Computed values

YAlN2 [P4/mmm] by DFT-PBE => hole effective mass (harmonic mean over directions) 0.178 m_0, Hill shear modulus 130.7 GPa, VRH-averaged elastic modulus E 313.1 GPa, stiffness matrix element C11 353.7 GPa, stiffness matrix element C12 60.66 GPa
orthorhombic MnGeO₄ [#65], (001) in-plane biaxial strain of +1% by DFT-PBE => hole effective mass (harmonic mean over directions) 1.611 m_0, highest spin magnetic moment among all atomic sites 2.608 Bohr magnetons, energy relative to the unstrained structure 1.888 meV/atom, mean in-plane stress (negative in compression) 3.491 GPa
monoclinic HfSiO₄ [#3], uniaxial [010] strain of -1.5% by DFT-r2SCAN (remark: doubtful) => hole effective mass (harmonic mean over directions) 3.196 m_0
monoclinic Mg₃Pb₃S₄Se₂ [#8] by DFT-PBEsol => hole effective mass (harmonic mean over directions) 0.543 m_0
monoclinic Ge₄Se₃Te [#6] by SCAN => hole effective mass (harmonic mean over directions) 0.374 m_0
rhombohedral Ti₄Pt₃NiGe₄ [#160], +3% biaxial strain in (0001), no Poisson relaxation by DFT-PBEsol => hole effective mass (harmonic mean over directions) 0.701 m_0, energy relative to the unstrained structure 32.47 meV/atom, mean in-plane stress (negative in compression) 9.925 GPa
BiIn2GaO6 [R3] by DFT-PBEsol (remark: doubtful) => hole effective mass (harmonic mean over directions) 1.923 m_0
cubic RbKCa₂F₆ [#225], [001] axis strained by +3%, remaining dimensions unchanged by WC (remark: doubtful) => hole effective mass (harmonic mean over directions) 3.663 m_0
monoclinic SrHfTa₂O₈ [#8], +1.5% biaxial strain in (001), no Poisson relaxation by DFT-PBE (remark: doubtful) => hole effective mass (harmonic mean over directions) 3.022 m_0
Ba2TiPbO6 [Amm2], +1.5% biaxial strain in the (001) plane by DFT-PBE => hole effective mass (harmonic mean over directions) 1.330 m_0, energy relative to the unstrained structure 4.255 meV/atom, mean in-plane stress (negative in compression) 3.163 GPa
emplectite (CuBiS₂), (001) in-plane biaxial strain of +1.2% by RPBE => hole effective mass (harmonic mean over directions) 3.590 m_0, energy relative to the unstrained structure 1.231 meV/atom, mean in-plane stress (negative in compression) 0.691 GPa
monoclinic Y₆ScInN₈ [#12] by r2SCAN+rVV10 => hole effective mass (harmonic mean over directions) 0.555 m_0